DFT results

Compound, Symmetry, Case, Functional, Remark, Result
Be3H7Rb, P1, -, "r²SCAN+rVV10, from the elastic constants", -, vL (polycrystal) 5.08 km s⁻¹; transverse elastic wave velocity vt of the polycrystalline material 3.04 km s⁻¹; Debye temperature (TD) derived from the elastic tensor 449 K
As2Rh2Sr, P3221, -, r2SCAN meta-GGA, -, average volume per atom 20.5 Å³ per atom
FeO7SbSr3, I4mm, -, r²SCAN+U, -, net magnetization 0.00 μ_B/atom
NiBe4B, R3m, -, r2SCAN meta-GGA, -, average volume per atom 7.5 Å³ per atom
O2PbSn, Imma, -, r²SCAN+rVV10, -, ΔHf -1.37 eV/atom
Sm2LuO4I, Cmcm, -, DFT (PBE), -, ΔHf -3.13 eV/atom
BiLaLu2O6, Pmc21, no spin, DFT (PBE), -, ΔHf -2.89 eV/atom
Mg8Tm, C2/m, -, r2SCAN meta-GGA, 4f moments left out, net magnetization 0.00 μ_B/atom
OsSi3Th2, Fmmm, -, r2SCAN meta-GGA, -, ρ 9.86 g cm⁻³; signed distance to the hull of all other phases (positive above) -28 meV atom⁻¹; cohesive energy 6.47 eV/atom; density of states at the Fermi level 0.52 per eV per atom
Pd3Sb, I4/mmm, -, the RPA on formation and cohesion (on PBEsol's orbitals), -, RPA formation energy -0.44 eV/atom; cohesive energy in the random-phase approximation 3.77 eV/atom
MgAu2Sn3Bi3, R3m, -, r2SCAN meta-GGA, -, bulk modulus B 41 GPa
Rb2NiMnCl6, P4/mmm, -, r²SCANh, -, computed minimum vertical gap between the valence and conduction bands 3.49 eV; ρ 3.42 g cm⁻³